Formula	Symmetry	System	Theory	Remark	Result
TiMoN2	P-3m1	-	PBE+SOC	doubtful	DOS within ~0.2 eV of EF 0.268 states/eV per atom; average band velocity magnitude at EF 3.400 10⁵ m/s
Pt2NiCuAl5	P3m1	at 4.5 GPa	RPBE	-	DOS within ~0.2 eV of EF 0.520 states/eV per atom
TaMo	Cmmm	-	DFT-LDA	-	DOS within ~0.2 eV of EF 0.698 states/eV per atom; average band velocity magnitude at EF 6.736 10⁵ m/s
Co6PdNi	Pm	-4.5% biaxial strain in the (001) plane	LAK	-	DOS within ~0.2 eV of EF 0.706 states/eV per atom; near-EF spin polarization -68.83 %; maximum local spin moment 1.975 μ_B
LiAgSn	P63/mmc	-	r²SCAN	-	DOS within ~0.2 eV of EF 0.289 states/eV per atom
Ti9Nb	P-6m2	-	WC	-	DOS within ~0.2 eV of EF 1.285 states/eV per atom
L10 NiCu	-	+1% uniaxial strain along [110], other dimensions held	optB88-vdW	doubtful	DOS within ~0.2 eV of EF 1.204 states/eV per atom
LiIn	P4/mmm	-	GGA-PBEsol	-	DOS within ~0.2 eV of EF 0.288 states/eV per atom; average band velocity magnitude at EF 11.91 10⁵ m/s
In3BP2As2	R3m	-	GGA-PBE	-	DOS within ~0.2 eV of EF 0.037 states/eV per atom; G_Hill 27.56 GPa; E_VRH 71.88 GPa; C11 90.41 GPa; C12 46.29 GPa; C13 35.57 GPa
V9Zr	P-6m2	-	PW91	-	DOS within ~0.2 eV of EF 1.772 states/eV per atom
CrSe2	-	sheet, on the lattice of VSe2	GGA-PBE	-	DOS within ~0.2 eV of EF 0.867 states/eV per atom; near-EF spin polarization 86.07 %; maximum local spin moment 2.499 μ_B
HfZrCN	P4/mmm	-	GGA-PBEsol	-	DOS within ~0.2 eV of EF 0.231 states/eV per atom; average band velocity magnitude at EF 8.594 10⁵ m/s; G_Hill 195.4 GPa; E_VRH 470.4 GPa; C11 516.8 GPa; C12 170.3 GPa